Simulation summary

According to PBE0-D3(BJ), the gas-phase reaction Mg(nPr)2 → Mg(nPr) + nPr has a r(Mg-C), leaving ligand, reactant geometry of 2.107 angstrom, a Σ(Wiberg-Mayer bond orders) to the leaving ligand of 0.48, a k_rel (relaxed force constant) of the bond undergoing dissociation of 148 N/m, a QTAIM charge of the leaving ligand in the reactant of -0.77 e and an electronic dissociation energy to unrelaxed fragments of 271 kJ mol⁻¹.